Computed values

Q: What does GW (G0W0@r²SCAN) give for WMnBaO6 (space group P312) (-2% uniaxial deformation along [11-20])?
A: The computed E_gap is 3.69 eV.